DFT results

crystal, symmetry, functional, remark, result
Br9Cs3In2Pu, C2/m, r2SCAN+U, -, magnitude of the Pu spin magnetic moment with spin-orbit coupling 4.66 Bohr magnetons
Sc4NiRu2Sn, R-3m, DFT-r2SCAN, -, L* (CIELAB colour) 69; CIE 1976 a* coordinate 2; CIELAB yellow-blue coordinate b* -4; C* value in CIELAB color space 5
CSc2SnTi, P4/mmm, DFT-r2SCAN, "metallic, and in good metals electrons carry most of the heat", B/G 1.35; longitudinal wave speed c_L 6.70 km s⁻¹; v_t 4.09 km s⁻¹; mean acoustic wave velocity 4.52 km s⁻¹; Debye temperature θ_D 518 K; lower limit of lattice thermal conductivity 1.2 W m-1 K-1
Ca3LaP3, P2_13, DFT-r2SCAN, -, B/G 1.66; longitudinal wave speed c_L 5.39 km s⁻¹; v_t 3.12 km s⁻¹; mean acoustic wave velocity 3.46 km s⁻¹; Debye temperature θ_D 354 K; lower limit of lattice thermal conductivity 0.76 W m-1 K-1
Br6KTl2Y, R3, r2SCAN+rVV10, -, effective mass of electrons 1.90 mₑ
PdPt9Ta2, P4/mmm, DFT-r2SCAN, -, L* (CIELAB colour) 83; CIE 1976 a* coordinate 0.00; CIELAB yellow-blue coordinate b* 3; C* value in CIELAB color space 3
AuCl4Na5, I4/mmm, r2SCAN+rVV10 shifted to the HSE06 gap, -, calculated absorption onset relative to the band gap 1.01 eV; direct absorption onset at α = 10 μm⁻¹ 3.33 eV; direct optical absorption coefficient α at λ = 589 nm 0.00 per μm; limiting efficiency of a 0.5-micrometre-thick solar cell based on the direct absorption spectrum 1.4 %
K2Sr2TeO6, C2/m, DFT-r2SCAN, -, hull distance 43 meV per atom; E_coh per atom 4.35 eV/atom; D_calc 3.95 g cm⁻³; formation energy per atom including spin-orbit coupling -2.111 eV/atom
BaAgZnSn2, I-4m2, DFT-r2SCAN, -, "resistivity × MFP, worst axis 24.8 ×10⁻¹⁶ Ω m²"
O6SbVY, Cc, r2SCAN+U, -, shear modulus G 73.6 GPa; Young's modulus E 191 GPa; ν 0.30; D_calc 5.34 g cm⁻³; bulk modulus of elasticity 153 GPa; A^U 0.59
Ba2O5Sb, Pnma, DFT-r2SCAN, -, plasma frequency ω_p 0.90 eV; Fermi-surface rms average of v_F 1.01 ×10⁵ m/s; interconnect figure of merit ρλ 68.5 ×10⁻¹⁶ Ω m²; smallest intraband plasma frequency 0.62 eV; largest principal plasma frequency 1.09 eV; ρλ product along the best axis 50.9 ×10⁻¹⁶ Ω m²
Mo2Ga5, P4/mbm, DFT-r2SCAN, -, "resistivity × MFP, worst axis 19.5 ×10⁻¹⁶ Ω m²"
Ni2IrZn, Cmmm, DFT-r2SCAN, -, shortest Ni–Ir distance 2.56 Å; shortest Ni–Zn distance 2.56 Å
AsLiNa2S4, I-42m, DFT-r2SCAN, -, hull distance 23 meV per atom; E_coh per atom 3.22 eV/atom; D_calc 2.59 g cm⁻³
SmCrB4, Pbam, DFT-r2SCAN, -, plasma frequency ω_p 0.94 eV; Fermi-surface rms average of v_F 2.72 ×10⁵ m/s; interconnect figure of merit ρλ 156 ×10⁻¹⁶ Ω m²; smallest intraband plasma frequency 0.78 eV; largest principal plasma frequency 1.10 eV; ρλ product along the best axis 119 ×10⁻¹⁶ Ω m²
AlGe4Hf2, P-4m2, DFT-r2SCAN, -, interband contribution to ε_2 at 0.5 eV 29; interband contribution to ε_2 at 0.75 eV 33; interband contribution to ε_2 at 1 eV 48; interband contribution to ε_2 at 1.25 eV 36; interband contribution to ε_2 at 1.5 eV 29; interband contribution to ε_2 at 2 eV 26
Li5AlO4, Pmmn, DFT-HSE06, -, calculated E_g (direct) 6.81 eV; calculated E_gap with SO coupling 6.77 eV
C16H17ClN4OS, P-1, r2SCAN+SOC, -, valence-band spin splitting 0.00 meV; k-linear spin-splitting coefficient of the valence band 0.00 eV Å; spin splitting of the conduction band 0.00 meV; coefficient α of the linear-in-k spin splitting in the conduction band 0.00 eV Å
phoenicochroite (CrO5Pb2), -, DFT-r2SCAN, -, electron effective mass along [010] 1.4 mₑ; electron mass in a direction 9° away from the perpendicular to the b–c plane 2.1 mₑ; electron m* at 9° relative to the c axis 3.9 mₑ
Mg2P2Se6, C2/m, r2SCAN+rVV10, -, C44 7.1 GPa; C55 6.9 GPa; C66 34.5 GPa; C15 1.0 GPa; C25 -1.1 GPa; C35 -0.1 GPa
Tl2AgCaBr5, Cmc21, r2SCAN+rVV10 shifted to the HSE06 gap, -, direct absorption onset at α = 1 μm⁻¹ 3.87 eV; calculated absorption onset relative to the band gap 0.28 eV; direct absorption onset at α = 10 μm⁻¹ 4.32 eV; direct optical absorption coefficient α at λ = 589 nm 0.00 per μm; limiting efficiency of a 0.5-micrometre-thick solar cell based on the direct absorption spectrum 0.2 %
CrKS2, R-3m, DFT-r2SCAN, -, electron density-of-states effective mass 1.4 mₑ; effective density of states for electrons at T = 300 K 4.3e+19 cm^-3; ΔE to next CB (same spin) 0.52 eV; separation between E_c↑ and E_c↓ 0.28 eV; effective mass of holes 2.6 mₑ; hole DOS effective mass 5.7 mₑ
AgF6Zr, P-1, DFT-r2SCAN, -, electron density-of-states effective mass 19 mₑ; effective density of states for electrons at T = 300 K 2e+21 cm^-3; ΔE to next CB (same spin) 4.59 eV; effective mass of holes 11 mₑ; hole DOS effective mass 11 mₑ; effective valence band density of states (300 K) 9.2e+20 cm^-3
AgDySn, P6_3mc, DFT-r2SCAN, -, interband contribution to ε_2 at 3 eV 13; interband contribution to ε_2 at 5 eV 8.5
FeP2O7, P21/m, DFT-HSE06, -, calculated band gap 0.00 eV
Ba4NaO12U3, Im-3m, DFT-HSE06, -, largest absolute integrated magnetization in any U atomic sphere 0.82 Bohr magnetons
Al2Co3Mn, P4/mmm, DFT-r2SCAN, -, K_0 184 GPa
AuCu4Sb3Sr2, P-4m2, DFT-r2SCAN, -, n(Sb 5p) per atom summed over filled states 4.3; occupied Sb 5p band centre relative to E_F -3.17 eV
IrNbV2, Ama2, DFT-r2SCAN, -, interband contribution to ε_2 at 3 eV 17; interband contribution to ε_2 at 5 eV 13
CuMg2Pt3, Cmmm, DFT-r2SCAN, -, L* (CIELAB colour) 80; CIE 1976 a* coordinate 0.00; CIELAB yellow-blue coordinate b* 3; C* value in CIELAB color space 3
AuMg6Pt2, Immm, DFT-r2SCAN, -, shortest Mg–Pt distance 2.69 Å; shortest Mg–Au distance 2.76 Å
Ca2Rh3As, R-3m, DFT-r2SCAN, -, principal EFG component V_zz at the Ca site -0.42 ×10²¹ V/m²; Ca quadrupolar asymmetry parameter η_Q 0.00; Ca NQCC (absolute value) 0.416 MHz; maximum calcium nuclear quadrupole resonance (NQR) frequency 0.089 MHz; principal EFG component V_zz at the Rh site -5.30 ×10²¹ V/m²; Rh quadrupolar asymmetry parameter η_Q 0.39